{"formula": "amorphous-phase Sc₂O₃", "case": "one N2 molecule", "xc": "r2SCAN+rVV10", "remark": "not checked against measurements; a learned potential made the glass; for the intact gas, which may also react with the glass", "ΔE_sol (free gas → lowest-energy site, negative if exothermic, median over 5 cells) [eV]": 1.80, "ΔE_sol with ZPE (most stable site, relative to the free gas, < 0 if bound, median of 5 cells) [eV]": 1.88}
{"formula": "amorphous-phase Na₂Si₂O₅", "case": "one triplet O2 molecule", "xc": "rev-vdW-DF2 on r2SCAN+rVV10 geometries", "remark": "not checked against measurements; a learned potential made the glass; the search can miss sites where the gas takes an electron or reacts", "ΔE_sol (free gas → lowest-energy site, negative if exothermic, median over 5 cells) [eV]": -0.02}
{"formula": "borosilicate glass with four B to 15 Si (modelled as Si30B8O72)", "case": "one H2O molecule", "xc": "r2SCAN on r2SCAN+rVV10 geometries", "remark": "not checked against measurements; the glass is a bond-switching model", "ΔE_sol (free gas → lowest-energy site, negative if exothermic, median over 5 cells) [eV]": -0.41}
{"formula": "amorphous-phase GeO₂", "case": "one NH3 molecule", "xc": "PBE0-D3(BJ) on r2SCAN+rVV10 geometries", "remark": "not checked against measurements; a learned potential made the glass", "ΔE_sol (free gas → lowest-energy site, negative if exothermic, median over 5 cells) [eV]": -1.24}
{"formula": "amorphous-phase GeS₂", "case": "one Cl2 molecule", "xc": "r2SCAN on r2SCAN+rVV10 geometries", "remark": "not checked against measurements; a learned potential made the glass; for the intact gas, which may also react with the glass", "ΔE_sol (free gas → lowest-energy site, negative if exothermic, median over 5 cells) [eV]": -0.14}
{"formula": "amorphous-phase ZnSnO₃", "case": "one H2O molecule", "xc": "r2SCAN+rVV10", "remark": "not checked against measurements; a learned potential made the glass; for the intact gas, which may also react with the glass; in some cells the energy may include a settling of the glass, or a lower site may be missing", "ΔE_sol (free gas → lowest-energy site, negative if exothermic, median over 3 cells) [eV]": -0.59, "ΔE_sol with ZPE (most stable site, relative to the free gas, < 0 if bound, median of 3 cells) [eV]": -0.46}
{"formula": "amorphous Al3O3N", "case": "one Ne atom", "xc": "r2SCAN on r2SCAN+rVV10 geometries", "remark": "not checked against measurements; a learned potential made the glass", "ΔE_sol (free gas → lowest-energy site, negative if exothermic, median over 5 cells) [eV]": 0.75}
{"formula": "amorphous-phase WO₃", "case": "one H2 molecule", "xc": "r2SCAN on r2SCAN+rVV10 geometries", "remark": "not checked against measurements; a learned potential made the glass; its cells are open ones, with large voids; in some cells a structure isn't fully relaxed", "ΔE_sol (free gas → lowest-energy site, negative if exothermic, median over 3 cells) [eV]": -0.07}
{"formula": "amorphous-phase Ta₃N₅", "case": "one He atom", "xc": "r2SCAN+rVV10", "remark": "not checked against measurements; a learned potential made the glass; in some cells counted from a lower form of the glass", "ΔE_sol (free gas → lowest-energy site, negative if exothermic, median over 5 cells) [eV]": 0.23, "ΔE_sol with ZPE (most stable site, relative to the free gas, < 0 if bound, median of 5 cells) [eV]": 0.28}